At the HSE06+D3 level, Pt₃SnS₂Se₆ (space group No. 6) shows a volume of 22.3 Å³ per atom. At the GAM level, the (110) surface of Ti3NbRu4 (space group P4/mmm) (10.8 Å film) (remark: doubtful: it includes the strain energy of another functional's geometry) shows a surface energy of 2.83 J/m². At the SevenNet-0 (machine-learned potential) level, Ni₂Ta₃ (space group No. 139) shows an elastic constant C44 of 48.19 GPa and a Poisson's ratio (Hill average) of 0.413. At the DFT (LDA) level, a two-dimensional structure of arsenic dioxide (AsO₂) (space group No. 62) (2 layers) shows an electron affinity of 5.15 eV.